First-principles data

Na2CdS2O8 (C2/c, #15), positive charge carriers (holes)
functional: r2SCAN+SOC
Seebeck coefficient α for a doping density of 1e+18/cm³ at 300 K: 696 μV/K
Seebeck coefficient α for a doping density of 1e+19/cm³ at 300 K: 498 μV/K
Seebeck coefficient α for a doping density of 1e+20/cm³ at 300 K: 301 μV/K
Seebeck coefficient α for a doping density of 1e+21/cm³ at 300 K: 119 μV/K

Mg3Cs4H10 (Cmce, #64), positive charge carriers (holes)
functional: HSE06+SOC
Seebeck coefficient α for a doping density of 1e+18/cm³ at 300 K: 655 μV/K
Seebeck coefficient α for a doping density of 1e+19/cm³ at 300 K: 458 μV/K
Seebeck coefficient α for a doping density of 1e+20/cm³ at 300 K: 264 μV/K
Seebeck coefficient α for a doping density of 1e+21/cm³ at 300 K: 99 μV/K

MgB2C2 (Pnnm, #58), positive charge carriers (holes)
functional: r2SCAN+SOC
Seebeck coefficient α for a doping density of 1e+18/cm³ at 300 K: 489 μV/K
Seebeck coefficient α for a doping density of 1e+19/cm³ at 300 K: 294 μV/K
Seebeck coefficient α for a doping density of 1e+20/cm³ at 300 K: 126 μV/K
Seebeck coefficient α for a doping density of 1e+21/cm³ at 300 K: 59 μV/K

hexagonal Dy2O3, positive charge carriers (holes)
functional: r2SCAN+SOC
Seebeck coefficient α for a doping density of 1e+18/cm³ at 300 K: 524 μV/K
Seebeck coefficient α for a doping density of 1e+19/cm³ at 300 K: 330 μV/K
Seebeck coefficient α for a doping density of 1e+20/cm³ at 300 K: 166 μV/K
Seebeck coefficient α for a doping density of 1e+21/cm³ at 300 K: 96 μV/K

ZnSrO2 (P3121, #152), positive charge carriers (holes)
functional: HSE06+SOC
Seebeck coefficient α for a doping density of 1e+18/cm³ at 300 K: 744 μV/K
Seebeck coefficient α for a doping density of 1e+19/cm³ at 300 K: 546 μV/K
Seebeck coefficient α for a doping density of 1e+20/cm³ at 300 K: 351 μV/K
Seebeck coefficient α for a doping density of 1e+21/cm³ at 300 K: 175 μV/K

Al5P3Se3 (Pmm2, #25), positive charge carriers (holes)
functional: r2SCAN+SOC
Seebeck coefficient α for a doping density of 1e+18/cm³ at 300 K: 559 μV/K
Seebeck coefficient α for a doping density of 1e+19/cm³ at 300 K: 360 μV/K
Seebeck coefficient α for a doping density of 1e+20/cm³ at 300 K: 166 μV/K
Seebeck coefficient α for a doping density of 1e+21/cm³ at 300 K: 33 μV/K

Ca5Ge2N6 (C2/c), electrons
functional: r2SCAN+SOC
Seebeck coefficient α for a doping density of 1e+18/cm³ at 300 K: -349 μV/K
Seebeck coefficient α for a doping density of 1e+19/cm³ at 300 K: -165 μV/K
Seebeck coefficient α for a doping density of 1e+20/cm³ at 300 K: -48 μV/K

Sb2Te3 (P-3m1), electrons
functional: r2SCAN+SOC
remark: The undoped crystal's own electrons and holes change the coefficient by 10 μV/K or more up to 10¹⁸ per cm³ at 300 K, up to 10¹⁹ at 600 K and up to 10²⁰ at 900 K, and the second set's often at heavier doping and lower temperature too. Those values hang on the gap, and on giving electrons and holes the same relaxation time. r2SCAN usually makes a gap too narrow. HSE06 gives these bands a gap of 0.16 eV
Seebeck coefficient α for a doping density of 1e+18/cm³ at 300 K: -194 μV/K
Seebeck coefficient α for a doping density of 1e+19/cm³ at 300 K: -171 μV/K
Seebeck coefficient α for a doping density of 1e+20/cm³ at 300 K: -63 μV/K
Seebeck coefficient α for a doping density of 1e+21/cm³ at 300 K: -58 μV/K

TaAg3Ca2O6 (C2/m, #12), positive charge carriers (holes)
functional: r2SCAN+SOC
Seebeck coefficient α for a doping density of 1e+18/cm³ at 300 K: 793 μV/K
Seebeck coefficient α for a doping density of 1e+19/cm³ at 300 K: 595 μV/K
Seebeck coefficient α for a doping density of 1e+20/cm³ at 300 K: 397 μV/K
Seebeck coefficient α for a doping density of 1e+21/cm³ at 300 K: 200 μV/K

SnBa2 (Pnma, #62), electrons as charge carriers
functional: HSE06+SOC
Seebeck coefficient α for a doping density of 1e+18/cm³ at 300 K: -344 μV/K
Seebeck coefficient α for a doping density of 1e+19/cm³ at 300 K: -163 μV/K
Seebeck coefficient α for a doping density of 1e+20/cm³ at 300 K: -51 μV/K
Seebeck coefficient α for a doping density of 1e+21/cm³ at 300 K: -29 μV/K

ZnGa2S4 (P-42m), electrons
functional: HSE06+SOC
Seebeck coefficient α for a doping density of 1e+18/cm³ at 300 K: -308 μV/K
Seebeck coefficient α for a doping density of 1e+19/cm³ at 300 K: -132 μV/K
Seebeck coefficient α for a doping density of 1e+20/cm³ at 300 K: -44 μV/K

K3NO4 (Pnma), electrons
functional: HSE06+SOC
Seebeck coefficient α for a doping density of 1e+18/cm³ at 300 K: -420 μV/K
Seebeck coefficient α for a doping density of 1e+19/cm³ at 300 K: -228 μV/K
Seebeck coefficient α for a doping density of 1e+20/cm³ at 300 K: -76 μV/K

AgCuCdGeSe4 (I-4), holes
functional: r2SCAN+SOC
remark: The undoped crystal's own electrons and holes change the coefficient by 10 μV/K or more up to 10¹⁸ per cm³ at 300 K, up to 10¹⁹ at 600 K and up to 10²⁰ at 900 K, and the second set's often at heavier doping and lower temperature too. Those values, of which some even have their sign reversed, hang on the gap, and on giving electrons and holes the same relaxation time. r2SCAN usually makes a gap too narrow. HSE06 gives these bands a gap of 0.76 eV
Seebeck coefficient α for a doping density of 1e+18/cm³ at 300 K: 183 μV/K
Seebeck coefficient α for a doping density of 1e+19/cm³ at 300 K: 313 μV/K
Seebeck coefficient α for a doping density of 1e+20/cm³ at 300 K: 159 μV/K
Seebeck coefficient α for a doping density of 1e+21/cm³ at 300 K: 66 μV/K

La2PtO4 (Cmce), electrons
functional: HSE06+SOC
Seebeck coefficient α for a doping density of 1e+18/cm³ at 300 K: -567 μV/K
Seebeck coefficient α for a doping density of 1e+19/cm³ at 300 K: -369 μV/K
Seebeck coefficient α for a doping density of 1e+20/cm³ at 300 K: -171 μV/K
Seebeck coefficient α for a doping density of 1e+21/cm³ at 300 K: -27 μV/K

SrCd2Sb2 (P-3m1), electrons
functional: r2SCAN+SOC
remark: The undoped crystal's own electrons and holes change the coefficient by 10 μV/K or more up to 10¹⁹ per cm³ at 600 K and up to 10¹⁹ at 900 K, and the second set's often at heavier doping and lower temperature too. Those values hang on the gap, and on giving electrons and holes the same relaxation time. r2SCAN usually makes a gap too narrow. HSE06 gives these bands a gap of 0.40 eV
Seebeck coefficient α for a doping density of 1e+18/cm³ at 300 K: -347 μV/K
Seebeck coefficient α for a doping density of 1e+19/cm³ at 300 K: -173 μV/K
Seebeck coefficient α for a doping density of 1e+20/cm³ at 300 K: -39 μV/K

cubic ZrBaO3 (Pm-3m, #221), electrons as charge carriers
functional: HSE06+SOC
Seebeck coefficient α for a doping density of 1e+18/cm³ at 300 K: -516 μV/K
Seebeck coefficient α for a doping density of 1e+19/cm³ at 300 K: -322 μV/K
Seebeck coefficient α for a doping density of 1e+20/cm³ at 300 K: -153 μV/K
Seebeck coefficient α for a doping density of 1e+21/cm³ at 300 K: -47 μV/K